When a C atom (bonded to H, O and 2 C; one of 4 alike) of intact adsorbed Hf(OiPr)4 on OH-terminated α-cristobalite SiO2(101) bearing 4.9 single Si–OH groups per square nanometer (coverage 0.61 per nm²) is calculated with PBEsol ΔSCF on r2SCAN+rVV10 geometries (remark: its lab check passed, but had no case like this; at best metastable, as a reacted form is lower), the carbon 1s ionisation energy referred to the adsorbate-free surface's vacuum level after calibration against a single measured line is 291.64 eV.